DFT results

formula  system  theory  remark  result
the reaction SiI2OH* → SiIOH* + I* on Ru/Si-terminated CsCl-type RuSi(110)  -  r2SCAN+rVV10//rev-vdW-DF2  not checked against measurements  surface reaction energy ΔE, each adsorbate in its own cell 0.06 eV
surface reaction Al(N(CH<sub>3</sub>)<sub>3</sub>)_ad → Al_ad + N(CH<sub>3</sub>)<sub>3</sub>_ad on the (111) facet of Ni  -  RPBE//rev-vdW-DF2  this method puts whole depositions too far uphill  surface reaction energy ΔE, each adsorbate in its own cell 0.80 eV
bare Ru(0001)  reaction Ru(EtCp)2 → C14H17Ru* + H* (by C-H scission; Ru(EtCp)2 = bis(ethylcyclopentadienyl)ruthenium), 1.01 nm² cell  r2SCAN+rVV10  not checked against measurements  reaction energy to the adsorbed products relative to the separated reactants (annealed surface) -2.93 eV
the reaction CH3N* → CH2N* + H* on Al-terminated θ-CuAl2(001)  -  r2SCAN+rVV10//rev-vdW-DF2  not checked against measurements  surface reaction energy ΔE, each adsorbate in its own cell 0.89 eV
bare W(110)  reaction Hf(NMe2)4 → Hf(NMe2)3* + NMe2* (Hf(NMe2)4 = tetrakis(dimethylamido)hafnium) at a full inhibitor layer of (diethylamino)trimethylsilane (bound by SiMe3(NEt2) → SiC7H18N* + ½ H2; 2.0 per nm²), 1.48 nm² cell  optB88-vdW//r2SCAN+rVV10  not checked against measurements; other bonds change too; the inhibitors move aside, over an unknown barrier  ΔE<sub>rxn</sub> (separated reactants → adsorbed products) 0.86 eV
H transfer to the surface (H<sub>2</sub>O* → OH* + H*) on the Si-terminated (112) slab of tetragonal MoSi<sub>2</sub> with a preadsorbed O layer of 7.3 atoms nm⁻²  A = 1.24 nm²  RPBE//rev-vdW-DF2  not checked against measurements; the surface itself rearranges; the layer rearranges into a lower form than its reference; the layer has a lower arrangement that the search missed; may include a further rebuilding of the surface  surface reaction energy ΔE, each adsorbate in its own cell -1.32 eV
elementary step CHC* + O* → C2* + OH* on Mo(110)  -  r2SCAN+rVV10//rev-vdW-DF2  not checked against measurements  surface reaction energy ΔE, each adsorbate in its own cell 0.95 eV
Si(110), with one H on each top Si atom  etch step (*Si)(*SiH)SiH2 + H(g) → (*Si)SiH3 + *SiH• (H• breaking the Si-Si chain bond; once the site has reacted with 1 H2), 1.25 nm² cell  RPBE//r2SCAN+rVV10  not checked against measurements  E(product) − E(separated reactants) at the best site found -0.73 eV
amorphous SiO<sub>2</sub> film surface with an areal OH density of 4.1/nm²  reaction O-H* + MoOCl4 → O-MoOCl3* + HCl at a full inhibitor layer of acetic acid (bound by AcOH + OH* → C2H3O2* + H2O; 3.4 per nm²), supercell area of 1.45 nm²  optB88-vdW//r2SCAN+rVV10  not checked against measurements; one patch of a glass that a learned potential made; the separated products may be too high; the slab has a lower form  overall energy change of reaction from isolated reactants to isolated products 0.43 eV
reaction NHNH* → 2 NH* on Mo/N-terminated β-Mo2N(001)  -  r2SCAN+rVV10//rev-vdW-DF2  not checked against measurements  surface reaction energy ΔE, each adsorbate in its own cell -1.30 eV
amorphous HfO<sub>2</sub> film surface with an areal OH density of 6.7/nm²  reaction [C2H3O2]* + Ru(tmm)(CO)3 → [C2H3O2]Ru(tmm)(CO)2* + CO (Ru(tmm)(CO)3 = tricarbonyl(trimethylenemethane)ruthenium) at a full inhibitor layer of acetic acid (bound by AcOH + OH* → C2H3O2* + H2O; 6.7 per nm²), supercell area of 1.19 nm²  HSE06-D3(BJ)//r2SCAN+rVV10  not checked against measurements; one patch of a glass that a learned potential made  ΔE<sub>rxn</sub> (separated reactants → adsorbed products) 0.53 eV; overall energy change of reaction from isolated reactants to isolated products 0.76 eV
Ta<sub>2</sub>O<sub>5</sub> (amorphous)  reaction Ta-O + NH3 → Ta-NH2 + H-O of one molecule with one Ta-O bond, one site chosen for a low-lying TS, d(Ta–O) = 2.04 Å, ∠Ta–O–Ta = 159°, 6 O on the attacked Ta, 2 Ta on the leaving O  r2SCAN on r2SCAN+rVV10 geometries  the same calculation in r2SCAN+rVV10 missed its lab check on reaction energies; a learned potential made the glass; other bonds change too; the search is unsure in glasses with a metal; the attacked bond doesn't fully break; includes a lasting rearrangement of the glass  overall reaction energy from the free gas molecule and guest-free glass to the product (negative if downhill) 0.08 eV
CH<sub>2</sub>NH<sub>2</sub>* → CH<sub>2</sub>* + NH<sub>2</sub>* on Si-terminated RhSi(011) (MnP-type, b < a < c)  -  optB88-vdW//rev-vdW-DF2  not checked against measurements  surface reaction energy ΔE, each adsorbate in its own cell -0.47 eV
amorphous Si3N4 with 4.3 NH2 and 4.3 NH per nm²  reaction Si(nBu)(OH)3 → C4H11O3Si* + H* (by O-H scission, opening one of the surface's Si-N bonds; Si(nBu)(OH)3 = butyltrihydroxysilane), 1.16 nm² cell  ωB97M-V//r2SCAN+rVV10  not checked against measurements; its edge-sharing tetrahedra may be unusually reactive; one patch of a glass that a learned potential made; the slab has a lower form  reaction energy to the adsorbed products relative to the separated reactants (annealed surface) -2.06 eV
H-terminated Ge(100)-(2×1), one H per surface dimer atom  reaction Ge-H* + SiH4 → Ge-SiH3* + H2, supercell area of 1.28 nm²  HSE06-D3(BJ)//r2SCAN+rVV10  not checked against measurements; other bonds change too  ΔE<sub>rxn</sub> (separated reactants → adsorbed products) -0.44 eV; overall energy change of reaction from isolated reactants to isolated products -0.39 eV; reaction energy for desorption of the gaseous product 0.05 eV
elementary step Ir(C<sub>2</sub>H<sub>5</sub>)F<sub>5</sub>* + H* → IrF<sub>5</sub>* + C<sub>2</sub>H<sub>6</sub>* on Ir(111)  -  optB88-vdW//rev-vdW-DF2  this method puts whole depositions too far uphill  surface reaction energy ΔE, each adsorbate in its own cell -0.11 eV
elementary step AlH<sub>3</sub>F* + * → AlH<sub>2</sub>F* + H* on RuAl(100) with Al termination  -  optB88-vdW//rev-vdW-DF2  this method puts whole depositions too far uphill  surface reaction energy ΔE, each adsorbate in its own cell 0.54 eV
the reaction CHC* → CH* + C* on Al/Rh-terminated RhAl(110)  -  RPBE//rev-vdW-DF2  not checked against measurements  surface reaction energy ΔE, each adsorbate in its own cell 1.73 eV
Si(001)-(2×1) with all other surface sites capped by H  reaction Cl* + H* → HCl(g) (recombinative desorption) at neighbouring atoms of two dimers in one row (Si-Cl and Sn-H), surface supercell of 2.36 nm²  RPBE//r2SCAN+rVV10  not checked against measurements  E<sub>rxn</sub> to fully separated products 1.89 eV; ΔE<sub>r</sub> to the adsorbed product state, prior to desorption 1.90 eV; energy cost of desorbing the gaseous product from the surface -0.01 eV
reaction Hf(CH3NCH2)(N(CH3)2)* → Hf(N(CH3)2)* + CH3NCH2* on Hf/N-terminated HfN(100)  -  RPBE//rev-vdW-DF2  this method puts whole depositions too far uphill; the program warned about an electronic state  surface reaction energy ΔE, each adsorbate in its own cell 1.39 eV
step in which adsorbed AlH<sub>2</sub> and adsorbed NiCl<sub>2</sub> react to give adsorbed AlH<sub>2</sub>Cl and adsorbed NiCl on Al/Ni-terminated NiAl(110)  -  r2SCAN+rVV10//rev-vdW-DF2  this method puts whole depositions too far uphill  surface reaction energy ΔE, each adsorbate in its own cell -0.36 eV
the reaction Nb(CH3O)* → Nb* + CH3O* on Si-terminated NbSi2(10-12)  -  RPBE//rev-vdW-DF2  this method puts whole depositions too far uphill; the surface itself rearranges  surface reaction energy ΔE, each adsorbate in its own cell 0.91 eV
reaction TiCp(NH)Cl2* → TiCpCl2* + NH* on N/Ti-terminated TiN(100)  -  r2SCAN+rVV10//rev-vdW-DF2  this method puts whole depositions too far uphill  surface reaction energy ΔE, each adsorbate in its own cell 0.60 eV
Si0.5Ge0.5(100)-(2×1), with one H on each dimer atom  etch step (*Ge)SiH3 → *GeH + SiH2(g) (SiH2 leaving; once the site has reacted with 2 H2), at the Si that starts bonded to H at 1.48, H at 1.48, H at 1.49 and Ge at 2.39 Å, whose 1.48 Å bond breaks, whose 2.39 Å bond breaks, 1.22 nm² cell  HSE06-D3(BJ)//r2SCAN+rVV10 with a ωB97M-V cluster correction  r2SCAN+rVV10 missed its lab check on desorption; may include the relief of strain in an etched pit; one random arrangement of the alloy  energy change on reaction to the separated products 2.74 eV
Au(111) bearing 7.7 terrace F per nm²  etch step *AuF + *F → AuF2(g) (the Au is an adatom, and takes F from the terrace), cell area 1.16 nm²  RPBE//r2SCAN+rVV10  not checked against measurements; the initial surface has a lower form  reaction energy with the products still adsorbed -1.03 eV; ΔE<sub>reaction</sub> (product adsorbed, most stable form found) -1.12 eV
amorphous Al<sub>2</sub>O<sub>3</sub> film surface with an areal OH density of 7.2/nm²  reaction [C4H4N]* + MoCl5 → Cl* + [C4H4N]MoCl4 at a full inhibitor layer of pyrrole (bound by pyrrole + OH* → C4H4N* + H2O; 2.7 per nm²), supercell area of 1.11 nm²  rev-vdW-DF2//r2SCAN+rVV10  not checked against measurements; one patch of a glass that a learned potential made; the slab has a lower form  ΔE<sub>rxn</sub> (separated reactants → adsorbed products) 0.15 eV; overall energy change of reaction from isolated reactants to isolated products 0.24 eV
elementary step CHNH* + * → HCN* + H* on Co(0001)  -  r2SCAN+rVV10//rev-vdW-DF2  not checked against measurements  surface reaction energy ΔE, each adsorbate in its own cell -0.39 eV
SiHCl* dissociation to SiH* + Cl* on Si-terminated IrSi(011) (cell axes ordered b < a < c)  -  RPBE//rev-vdW-DF2  not checked against measurements  surface reaction energy ΔE, each adsorbate in its own cell -0.16 eV
elementary step AlBrCl* + * → AlCl* + Br* on Al<sub>3</sub>Ti(110) with Al termination  -  r2SCAN+rVV10//rev-vdW-DF2  this method puts whole depositions too far uphill  surface reaction energy ΔE, each adsorbate in its own cell 0.31 eV
amorphous TiO<sub>2</sub> film surface with an areal OH density of 4.1/nm²  reaction butanal → butanal* (bound by its C and its O), supercell area of 1.46 nm²  optB88-vdW//r2SCAN+rVV10  not checked against measurements; one patch of a glass that a learned potential made  ΔE<sub>rxn</sub> (separated reactants → adsorbed products) -0.75 eV
amorphous SiOCN with 11% H (modelled as Si40O40N18C10H14)  reaction Si-N + HCl → Si-Cl + H-N of one molecule with one Si-N bond, at one 1.69 Å bond picked for a low transition state, with the attacked Si bonded to 2 O and 2 N, and the leaving N to 1 H and 2 Si at angles of 117° and 135° to the bond  r2SCAN+rVV10  this method missed its lab check on reaction energies; the glass is a bond-switching model; the attacked bond doesn't fully break  overall reaction energy from the free gas molecule and guest-free glass to the product (negative if downhill) -0.50 eV
bare C54-TiSi<sub>2</sub>(001) slab  reaction Hf(NMe2)4 → Hf(NMe2)3* + NMe2* (Hf(NMe2)4 = tetrakis(dimethylamido)hafnium), supercell area of 1.57 nm²  optB88-vdW//r2SCAN+rVV10  not checked against measurements; the slab has a lower form  reaction energy to the adsorbed products relative to the separated reactants (annealed surface) -3.39 eV